Q: What does rev-vdW-DF2 give for Al(CH₃)F(a) → Al(CH₃)(a) + F(a) on the Al-terminated (100) face of NiAl?
A: The Al-F bond length in the transition state (breaking bond) is 2.92 angstrom, the magnitude of the TS imaginary frequency with the slab atoms held fixed is 77 cm^-1 and the ZPE correction to Ea,fwd is -0.02 eV.